First-principles data

zinc-blende SiGe, gold-on-silicon substitution, an ordered alloy, charge 0, spin 1/2, about Cs symmetry, nucleus: Ge with 3 Si at 2.35 to 2.39 Å and 1 Au at 2.43 Å, 4.06 Å from the atom with the most spin / PBEsol on HSE06 geometries (remark: not the lowest state that a search found; the ground state is unsure; sensitive to the k-mesh) / net spin within the atom's Voronoi cell: 0.021 electrons